tetragonal ordered In₀.₅Al₀.₅P (I4̄2d)
functional: hybrid DFT (HSE06)
hole Fermi surface complexity factor (HSE06): 1.8
minimum effective mass of holes over all directions at the HSE06 level: 0.61 m_0
maximum effective mass of holes over all directions with the HSE06 hybrid functional: 0.68 m_0
HSE06 minimum direct VB1–VB2 splitting near the VBM: 0.01 eV
assured HSE06 complexity factor for holes: 1.8
assured DOS mass md* for holes from HSE06: 0.96 m_0

trigonal MgBe₂N₂ (P3̄m1)
functional: hybrid DFT (HSE06)
hole Fermi surface complexity factor (HSE06): 1.7
minimum effective mass of holes over all directions at the HSE06 level: 1.02 m_0
maximum effective mass of holes over all directions with the HSE06 hybrid functional: 2.71 m_0
HSE06 minimum direct VB1–VB2 splitting near the VBM: 0.01 eV
assured HSE06 complexity factor for holes: 1.7
assured DOS mass md* for holes from HSE06: 1.84 m_0

CaMg2AsP (P3m1)
functional: hybrid DFT (HSE06)
hole Fermi surface complexity factor (HSE06): 1.1
minimum effective mass of holes over all directions at the HSE06 level: 0.32 m_0
maximum effective mass of holes over all directions with the HSE06 hybrid functional: 0.87 m_0
HSE06 minimum direct VB1–VB2 splitting near the VBM: 0.01 eV
assured HSE06 complexity factor for holes: 1.1
assured DOS mass md* for holes from HSE06: 0.59 m_0

Cu2MgSiTe4 (I-42m)
functional: hybrid DFT (HSE06)
hole Fermi surface complexity factor (HSE06): 1.5
minimum effective mass of holes over all directions at the HSE06 level: 0.41 m_0
maximum effective mass of holes over all directions with the HSE06 hybrid functional: 0.47 m_0
HSE06 minimum direct VB1–VB2 splitting near the VBM: 0.02 eV
assured HSE06 complexity factor for holes: 1.5
assured DOS mass md* for holes from HSE06: 0.59 m_0

AgAl5Te8 (P-42m)
functional: hybrid DFT (HSE06)
hole Fermi surface complexity factor (HSE06): 4.2
minimum effective mass of holes over all directions at the HSE06 level: 0.57 m_0
maximum effective mass of holes over all directions with the HSE06 hybrid functional: 43.39 m_0
HSE06 minimum direct VB1–VB2 splitting near the VBM: 0.02 eV
assured HSE06 complexity factor for holes: 2.2
assured DOS mass md* for holes from HSE06: 1.30 m_0

orthorhombic MgZnAl₂GeTe₃ (Pmm2)
functional: hybrid DFT (HSE06)
hole Fermi surface complexity factor (HSE06): 1.0
minimum effective mass of holes over all directions at the HSE06 level: 0.63 m_0
maximum effective mass of holes over all directions with the HSE06 hybrid functional: 1.41 m_0
HSE06 minimum direct VB1–VB2 splitting near the VBM: 0.06 eV
assured HSE06 complexity factor for holes: 1.0
assured DOS mass md* for holes from HSE06: 0.75 m_0

tetragonal CdBeTe₂ (I4̄2d)
functional: hybrid DFT (HSE06)
hole Fermi surface complexity factor (HSE06): 1.2
minimum effective mass of holes over all directions at the HSE06 level: 0.45 m_0
maximum effective mass of holes over all directions with the HSE06 hybrid functional: 0.51 m_0
HSE06 minimum direct VB1–VB2 splitting near the VBM: 0.01 eV
assured HSE06 complexity factor for holes: 1.2
assured DOS mass md* for holes from HSE06: 0.54 m_0

tetragonal AgCuBeGeS₄ (I4̄)
functional: hybrid DFT (HSE06)
hole Fermi surface complexity factor (HSE06): 1.5
minimum effective mass of holes over all directions at the HSE06 level: 1.03 m_0
maximum effective mass of holes over all directions with the HSE06 hybrid functional: 1.38 m_0
HSE06 minimum direct VB1–VB2 splitting near the VBM: 0.12 eV
assured HSE06 complexity factor for holes: 1.5
assured DOS mass md* for holes from HSE06: 1.62 m_0

rhombohedral LuAuO₂ (R3̄m)
functional: hybrid DFT (HSE06)
hole Fermi surface complexity factor (HSE06): 11.7
minimum effective mass of holes over all directions at the HSE06 level: 0.49 m_0
maximum effective mass of holes over all directions with the HSE06 hybrid functional: 2.75 m_0
HSE06 minimum direct VB1–VB2 splitting near the VBM: 1.07 eV
assured HSE06 complexity factor for holes: 11.2
assured DOS mass md* for holes from HSE06: 2.90 m_0

rhombohedral CaMgSbCl (R3̄m)
functional: hybrid DFT (HSE06)
hole Fermi surface complexity factor (HSE06): 2.3
minimum effective mass of holes over all directions at the HSE06 level: 0.32 m_0
maximum effective mass of holes over all directions with the HSE06 hybrid functional: 37.66 m_0
HSE06 minimum direct VB1–VB2 splitting near the VBM: 0.29 eV
assured HSE06 complexity factor for holes: 2.3
assured DOS mass md* for holes from HSE06: 0.81 m_0

tetragonal ordered TlIn₀.₇₅Al₀.₂₅S₂ (P4/nbm)
functional: hybrid DFT (HSE06)
hole Fermi surface complexity factor (HSE06): 1.9
minimum effective mass of holes over all directions at the HSE06 level: 0.40 m_0
maximum effective mass of holes over all directions with the HSE06 hybrid functional: 11.23 m_0
HSE06 minimum direct VB1–VB2 splitting near the VBM: 0.10 eV
assured HSE06 complexity factor for holes: 1.9
assured DOS mass md* for holes from HSE06: 0.89 m_0

tetragonal ordered Mg₀.₅Zn₀.₅BeTe₂ (I4̄)
functional: hybrid DFT (HSE06)
hole Fermi surface complexity factor (HSE06): 1.7
minimum effective mass of holes over all directions at the HSE06 level: 0.51 m_0
maximum effective mass of holes over all directions with the HSE06 hybrid functional: 0.51 m_0
HSE06 minimum direct VB1–VB2 splitting near the VBM: 0.01 eV
assured HSE06 complexity factor for holes: 1.7
assured DOS mass md* for holes from HSE06: 0.74 m_0